First-principles data

Mn4SnSb3 in P-6m2, neutral Sb vacancy (site 1 of 2), 32-atom cell
functional: PBEsol+DMFT
largest paramagnetic-state d-shell local moment at long times: 3.267 Bohr magnetons
largest equal-time local magnetic moment of any d shell: 3.453 Bohr magnetons